With DFT (r2SCAN), we obtain for substitutional Cl on the S site in rock-salt YS (1 in 16) a substitutional energy of 1.78 eV.

Calculations on MnPd3Zn4 (space group P4/mmm, no. 123) with BEEF-vdW yield an average volume per atom of 14.7 Å³/atom.

Calculations on TiVRu4Ni2 (space group Cmmm, no. 65) with DFT (r2SCAN) yield a D_calc of 10.03 g/cm3, a mean nearest-neighbor separation of 2.583 Å, an average distance from V to its 12 nearest neighbors of 2.615 Å and an average distance from Ti to its 12 nearest neighbors of 2.644 Å.

With DFT (r2SCAN), we obtain for substitutional Ti on the Sc site in ScNi2AsO6 (space group R3, no. 146) (1 in 4) a substitutional energy of 2.19 eV.

Calculations on a Ti4CSb2(0 0 1) slab (space group I4/mmm, no. 139) (21.0 Å film) with MS-PBEl yield a workfunction of 3.59 eV.

With r2SCAN+rVV10, we obtain for a two-dimensional crystal of InNbO3 (space group R-3, no. 148) (1 layer) an ionization energy of 5.91 eV.

With hybrid DFT (HSE06), we obtain for substitutional Si on the Bi site in Ag4SnBi (space group F-43m, no. 216) (1 in 4) (remark: doubtful) a substitutional energy of 1.10 eV.

Calculations on a Mg2ZnO3(0 1 0) slab (space group Ama2, no. 40) (4.0 Å film) with hybrid DFT (HSE06) yield a calculated Eg (direct) of 3.649 eV.